Simulation summary

tetragonal Ba₁₁In₆O₃ (I4/mcm), at 300 K
functional: r2SCAN
cubic forces at classical thermal displacements percent of harmonic: 23
four phonon percent of heat carrying phonons scattering: 14
tunnelling percent of conductivity: 38

Sr2CoInO5 (Cmc21), at 600 K
functional: r²SCAN+U
cubic forces at classical thermal displacements percent of harmonic: 26
four phonon percent of heat carrying phonons scattering: 20
tunnelling percent of conductivity: 35

monoclinic Zn₂TeO₅ (C2/c), at 300 K
functional: r2SCAN
cubic forces at classical thermal displacements percent of harmonic: 14
four phonon percent of heat carrying phonons scattering: 16
tunnelling percent of conductivity: 14

cubic sodium wolframate, at 600 K
functional: r2SCAN
cubic forces at classical thermal displacements percent of harmonic: 22
four phonon percent of heat carrying phonons scattering: 20
tunnelling percent of conductivity: 28

monoclinic FeTi₂O₂(PO₄)₂ (P2₁/c), at 600 K
functional: r²SCAN+U
cubic forces at classical thermal displacements percent of harmonic: 19
four phonon percent of heat carrying phonons scattering: 18
tunnelling percent of conductivity: 40

ZnTe (F-43m), at 300 K
functional: r²SCAN+rVV10
cubic forces at classical thermal displacements percent of harmonic: 22
four phonon percent of heat carrying phonons scattering: 26
tunnelling percent of conductivity: 1

monoclinic europium aluminium borate (C2), at 300 K
functional: r2SCAN
cubic forces at classical thermal displacements percent of harmonic: 12
four phonon percent of heat carrying phonons scattering: 5
tunnelling percent of conductivity: 12

hexagonal Y₃CuSnS₇ (P6₃), at 300 K
functional: r2SCAN
cubic forces at classical thermal displacements percent of harmonic: 18
four phonon percent of heat carrying phonons scattering: 9
tunnelling percent of conductivity: 17

tetragonal CuMgO₂ (I4₁/amd), at 600 K
functional: r2SCAN
cubic forces at classical thermal displacements percent of harmonic: 24
four phonon percent of heat carrying phonons scattering: 20
tunnelling percent of conductivity: 9

monoclinic MgMnSi₂O₆ (C2/c), at 600 K
functional: r²SCAN+U
cubic forces at classical thermal displacements percent of harmonic: 19
four phonon percent of heat carrying phonons scattering: 19
tunnelling percent of conductivity: 34

Th3N4 (R-3m), at 600 K
functional: r2SCAN
cubic forces at classical thermal displacements percent of harmonic: 17
four phonon percent of heat carrying phonons scattering: 17
tunnelling percent of conductivity: 16

tetragonal CsAgO (I4/mmm), at 300 K
functional: r²SCAN+rVV10
cubic forces at classical thermal displacements percent of harmonic: 25
four phonon percent of heat carrying phonons scattering: 10
tunnelling percent of conductivity: 9

trigonal GaSiTe₃ (P-31m), at 300 K
functional: r²SCAN+rVV10
cubic forces at classical thermal displacements percent of harmonic: 19
four phonon percent of heat carrying phonons scattering: 7
tunnelling percent of conductivity: 11

rhombohedral Bi₆TeO₁₂ (R-3), at 600 K
functional: r²SCAN+rVV10
cubic forces at classical thermal displacements percent of harmonic: 23
four phonon percent of heat carrying phonons scattering: 17
tunnelling percent of conductivity: 37

GaCrTeO6 (P42nm), at 600 K
functional: r²SCAN+U
cubic forces at classical thermal displacements percent of harmonic: 17
four phonon percent of heat carrying phonons scattering: 6
tunnelling percent of conductivity: 5

Na3Li3Cr2F12 (Ia-3d), at 300 K
functional: r²SCAN+U
cubic forces at classical thermal displacements percent of harmonic: 20
four phonon percent of heat carrying phonons scattering: 12
tunnelling percent of conductivity: 43

SrMn6O11 (Cmc21), at 300 K
functional: r²SCAN+U
cubic forces at classical thermal displacements percent of harmonic: 14
four phonon percent of heat carrying phonons scattering: 6
tunnelling percent of conductivity: 17

rhombohedral Y₃InO₆ (R-3), at 300 K
functional: r2SCAN
cubic forces at classical thermal displacements percent of harmonic: 15
four phonon percent of heat carrying phonons scattering: 2
tunnelling percent of conductivity: 4

beta-gallium sesquiselenide, at 600 K
functional: r2SCAN
cubic forces at classical thermal displacements percent of harmonic: 25
four phonon percent of heat carrying phonons scattering: 16
tunnelling percent of conductivity: 5

HoFeO3 (Pnma), at 600 K
functional: r²SCAN+U
cubic forces at classical thermal displacements percent of harmonic: 20
four phonon percent of heat carrying phonons scattering: 16
tunnelling percent of conductivity: 24

orthorhombic Ca₂MnAs₂ (Ibam), at 300 K
functional: r2SCAN
cubic forces at classical thermal displacements percent of harmonic: 19
four phonon percent of heat carrying phonons scattering: 7
tunnelling percent of conductivity: 5

orthorhombic Ca₅Se₄S (Immm), at 300 K
functional: r²SCAN+rVV10
cubic forces at classical thermal displacements percent of harmonic: 18
four phonon percent of heat carrying phonons scattering: 8
tunnelling percent of conductivity: 2

trigonal AlSiAsSe (P3m1), at 300 K
functional: r²SCAN+rVV10
cubic forces at classical thermal displacements percent of harmonic: 16
four phonon percent of heat carrying phonons scattering: 8
tunnelling percent of conductivity: 0.00

MgGeTeO6 (P-31c), at 600 K
functional: r2SCAN
cubic forces at classical thermal displacements percent of harmonic: 16
four phonon percent of heat carrying phonons scattering: 7
tunnelling percent of conductivity: 10

CaCu3Fe2Sb2O12 (Pn-3), at 600 K
functional: r²SCAN+U
cubic forces at classical thermal displacements percent of harmonic: 21
four phonon percent of heat carrying phonons scattering: 10
tunnelling percent of conductivity: 22

erbium ferrite orthoferrite, at 600 K
functional: r²SCAN+U
cubic forces at classical thermal displacements percent of harmonic: 20
four phonon percent of heat carrying phonons scattering: 18
tunnelling percent of conductivity: 25

trigonal Mo₂TeSe₃ (P3m1), at 300 K
functional: r²SCAN+rVV10
cubic forces at classical thermal displacements percent of harmonic: 13
four phonon percent of heat carrying phonons scattering: 2
tunnelling percent of conductivity: 0.00

cubic V₃Rh (Pm-3n), at 300 K
functional: r2SCAN
cubic forces at classical thermal displacements percent of harmonic: 10
four phonon percent of heat carrying phonons scattering: 9
tunnelling percent of conductivity: 1

chalcopyrite silver gallium disulfide, at 300 K
functional: r2SCAN
cubic forces at classical thermal displacements percent of harmonic: 22
four phonon percent of heat carrying phonons scattering: 33
tunnelling percent of conductivity: 12

PtRhF6 (P-1), at 300 K
functional: r2SCAN
cubic forces at classical thermal displacements percent of harmonic: 19
four phonon percent of heat carrying phonons scattering: 10
tunnelling percent of conductivity: 3

monoclinic Al₄(P₂S₆)₃ (C2), at 300 K
functional: r²SCAN+rVV10
cubic forces at classical thermal displacements percent of harmonic: 14
four phonon percent of heat carrying phonons scattering: 4
tunnelling percent of conductivity: 4

monoclinic Y(CN₂)F (P2₁/m), at 600 K
functional: r2SCAN
cubic forces at classical thermal displacements percent of harmonic: 20
four phonon percent of heat carrying phonons scattering: 13
tunnelling percent of conductivity: 17